GaB3P2Sb2 in Cmm2 was studied in PET-OMAD-S (machine-learned potential), where its ΔH_f equals 0.2 eV atom⁻¹.
Au2SnSb in R-3m was studied in DFT (LDA), where its ΔH_f equals -0.1 eV atom⁻¹.
Experimentally, unstrained Ag2CdGeS4 (orthorhombic, Pna2_1, Pna21) has a band gap of 2.32 eV. Within r2SCAN+rVV10, Ag2CdGeS4 in I-4 (lattice fixed to that of Ag2ZnGeS4) is found to have a theoretical energy gap of 1.4 eV.
LaFe2Al in R-3m was studied in PET-OMat-S (machine-learned potential) (remark: without LO-TO splitting), where its ω_max(Γ) equals 378 cm⁻¹.
In2Ga2PSbAs2 in Pm was studied in HSE03+SOC (remark: doubtful: the gap is so narrow that the bands may be inverted), where its harmonic average of the effective mass of holes over crystal directions equals 0.052 m₀.
Within GAM, SrPdRuGe2 in I-4m2 is found to have a V/N of 20 Å^3/atom.
PdNi2In in P4/mmm was studied in r2SCAN+rVV10, where its average DOS within approximately ±0.2 eV of the Fermi level equals 0.709 states/eV per atom, its average Fermi velocity equals 3.133 10⁵ m/s, its electron spin polarization in an energy window around E_F equals -66.64 % and its maximum local spin moment equals 0.442 μB.
Rb4H3I in Pm-3m was studied in DFT-PBEsol (remark: doubtful: the cell and its end members may not have kept one structure), where its energy relative to the composition-weighted average of RbI and RbH in their Fm-3m forms equals 120.0 meV atom⁻¹.
Within DFT-HSE06, In2Al3As5 in I-4m2 (on the lattice of Ga2Al3As5) is found to have a theoretical minimum direct band gap of 1.792 eV.
Mg4CuAg in P4/mmm was studied in DFT-PBEsol, where its theoretical energy gap equals 0.0 eV.
Sr3Sc2O5S in P4/mmm (+0.75% biaxial strain in the (001) plane) was studied in AM05, where its V/N equals 16 Å^3/atom.
Within DFT-HSE06, BaSrFe2C6 in Fm-3m is found to have a net spin moment of 0.8 μ_B/atom.
Within PET-OMAD-S (machine-learned potential), Sr3Hg2Mg2P4 in P-3m1 is found to have a ΔH_f of -0.8 eV atom⁻¹.
Within DFT-PBEsol, HgMg3S3Se in R3m is found to have a harmonic average of the effective mass of holes over crystal directions of 0.380 m₀, a polycrystalline shear modulus in the Voigt-Reuss-Hill approximation of 16.54 GPa, a Hill-averaged Young's modulus of 45.12 GPa, an elastic stiffness coefficient c11 of 83.98 GPa and an elastic stiffness coefficient c12 of 45.28 GPa.
Hg3S2Te in P63mc was studied in Stillinger-Weber (force field), where its V/N equals 28 Å^3/atom.
Within PBEsol+DMFT, MnCuGa in P63/mmc (+0.8% biaxial strain in the (11-20) plane) is found to have a largest long-lived d-shell local moment in the paramagnetic state of 3.317 μB and an instantaneous d-shell moment (maximum over sites) of 3.512 μB.